First-principles data

compound & space group & method & remark & result \\
\hline
monoclinic Zn$_6$Ga$_5$ & C2/m & r²SCAN & - & ΔH$_f$ 0.10 eV atom⁻¹ \\
Ti3NbMn8 & P3m1 & r²SCAN & - & ΔH$_f$ -0.11 eV atom⁻¹ \\
monoclinic GdAl$_3$(BO$_3$)$_4$ & C2 & r²SCAN & - & E_above_hull 0.0 meV per atom; cohesive energy 6.75 eV atom⁻¹; density 4.33 g cm⁻³ \\
tetragonal Cu$_{12}$Ga$_3$Si & P4/mmm & r²SCAN & metallic, and in good metals electrons carry most of the heat & Pugh's ratio B/G 2.87; speed of longitudinal sound waves 5.08 km s⁻¹; transverse sound velocity 2.48 km s⁻¹; average speed of sound 2.79 km s⁻¹; T$_D$ 362 K; lower limit of lattice thermal conductivity 1.1 W/mK \\
monoclinic Rh$_2$SnTe & P2$_1$/c & r²SCAN & - & volume per atom 18.9 Å3/atom \\
trigonal ordered Ba$_{0.25}$Sr$_{0.75}$Zn$_2$ & P3m1 & r²SCAN & - & optical dielectric constant (real part, 633 nm) -4.2; imaginary permittivity ε″ at 633 nm 21 \\
trigonal Li$_3$PrP$_2$ & P$\bar{3}$m1 & r²SCAN & - & density of states effective mass for electrons 0.85 m_e; N$_c$ at 300 K 2e+19 cm⁻³; energy separation between the two lowest conduction bands 2.52 eV; hole mass 0.39 m_e; hole DOS mass m$_{dh}$ 0.61 m_e; 300 K effective density of valence-band states N$_V$ 1.2e+19 cm⁻³ \\
hexagonal Nb$_2$AuAl$_3$ & P6$_3$/mmc & r²SCAN & - & size of the Al NMR quadrupolar coupling C$_Q$ 0.963 MHz; highest Al NQR frequency 0.277 MHz \\
orthorhombic GeOSe & I2$_1$2$_1$2$_1$ & r²SCAN & - & volume per atom 22.3 Å3/atom \\
tetragonal Ti$_4$CoGe & P4/mcc & r²SCAN & - & slope of ln(magnetic moment) vs. ln(volume) 3.50; bulk modulus −V(∂P/∂V) 136 GPa \\
rhombohedral Ba$_8$PN$_3$Br$_4$ & R$\bar{3}$m & r2SCAN+rVV10 & - & Bader partial charge averaged over Ba sites 1.34 e; Bader partial charge averaged over P sites -1.80 e; Bader partial charge averaged over N sites -1.88 e; Bader partial charge averaged over Br sites -0.83 e \\
orthorhombic FrLiAm$_2$O$_4$ & Cmcm & r²SCAN & - & DOS at the Fermi level (SOC included) 0.26 per eV per atom \\